{"formula": "bromine-terminated silicon (100) in the 2×1 reconstruction (one Br at each end of every dimer)", "case": "one impact of a neutral 15 eV Ar atom, incident along the normal, on a line that passes 0.93 Å from Br 2.1 Å above the top and 0.70 Å from Si at the top, slab at 0 K, at the moment of the greatest force on the projectile", "xc": "PBEsol on r2SCAN geometries", "remark": "not checked against measurements; one trajectory, not a mean", "potential energy (relative to the slab at rest and the projectile far away) [eV]": 7.82}
{"formula": "bare W(100)", "case": "one impact of a neutral 25 eV He atom, incident along the normal, on a line that passes 0.42 Å from W at the top and 1.76 Å from W 1.5 Å below the top, slab at 0 K, at the moment of the greatest force on the projectile", "xc": "PBEsol on r2SCAN geometries", "remark": "not checked against measurements; one trajectory, not a mean", "potential energy (relative to the slab at rest and the projectile far away) [eV]": 20.73}
{"formula": "clean (-111) surface of monoclinic HfO2", "case": "one impact of a neutral 25 eV Ar atom, incident along the normal, aimed at a point 0.1 Å from the highest Hf atom, on a line that passes 1.69 Å from O at the top and 0.10 Å from Hf 0.9 Å below the top, slab at 0 K, at the moment of the greatest force on the projectile", "xc": "DFT (r2SCAN)", "remark": "not checked against measurements; one trajectory, not a mean", "potential energy (relative to the slab at rest and the projectile far away) [eV]": 20.63}
{"formula": "clean (111) surface of platinum", "case": "one impact of a neutral 4 eV Xe atom, θi = 45° from the normal, impact parameters b1 = 0.70 Å and b2 = 1.57 Å (both top-layer Pt), Ts = 0 K, at F_max on the projectile", "xc": "r2SCAN+rVV10 on r2SCAN geometries", "remark": "not checked against measurements; one trajectory, not a mean", "potential energy (relative to the slab at rest and the projectile far away) [eV]": 1.52}